{"formula": "InNiY", "sg": "P31m, no. 157", "case": "Ti replacing Y (Ti_Y), site fraction 1/9", "xc": "rev-vdW-DF2", "density of electronic states g(E) within roughly 0.4 eV on either side of the Fermi level [states/eV per atom]": 0.702}
{"formula": "Zn5Au6Mg", "sg": "C2/m, no. 12", "case": "neutral Zn vacancy defect (Vac_Zn) (site 2 of 3), 24 atoms per supercell", "xc": "DFT (PBEsol)", "remark": "doubtful", "density of electronic states g(E) within roughly 0.4 eV on either side of the Fermi level [states/eV per atom]": 0.250}
{"formula": "SnGaMg5", "sg": "P4/mmm, no. 123", "case": "Si replacing Ga (Si_Ga), site fraction 1/8", "xc": "hybrid DFT (HSE06)", "remark": "doubtful", "density of electronic states g(E) within roughly 0.4 eV on either side of the Fermi level [states/eV per atom]": 0.234}
{"formula": "Al6Ti7", "sg": "R-3m, no. 166", "case": "neutral Ti vacancy defect (Vac_Ti) (15-fold site), 52 atoms per supercell", "xc": "DFT (r2SCAN)", "density of electronic states g(E) within roughly 0.4 eV on either side of the Fermi level [states/eV per atom]": 0.788}